formula	case	method	remark	mean cation Bader charge in cation layer 7 (counted from the face with the higher vacuum level) [e]	mean cation Bader charge in cation layer 8 (counted from the face with the higher vacuum level) [e]
a free-standing (-101) film of 8 cation layers cut from monoclinic (P21/c) HfO2	with 5 H2O taken up on each face per 35 Å² cell	r²SCAN+rVV10	not checked against measurements; some molecules are loosely bound and turn easily; sensitive to the arrangement of H	2.65	2.65